Simulation summary

DFT-r2SCAN gives orthorhombic Y<sub>4</sub>AuGa<sub>3</sub> (space group Pmm2, no. 25) a real part of the relative permittivity at 633 nm of -1.9 and an imaginary part of the dielectric function at 633 nm of 14.
DFT-r2SCAN gives PdPt2Cu2 (space group Cmmm) a V/N of 14.0 Å3/atom.
DFT-r2SCAN predicts that tetragonal V<sub>5</sub>CrFe<sub>2</sub> (space group I4/mmm, no. 139) has a minimum V–Fe interatomic distance of 2.54 Å, a minimum V–Cr interatomic distance of 2.55 Å and a nearest-neighbour V–V distance of 2.55 Å.
r²SCAN+rVV10 predicts that triclinic C<sub>17</sub>H<sub>13</sub>BrO<sub>2</sub>Se (space group P-1, no. 2) has an energy separation ΔE to the next valence band of 0.01 eV.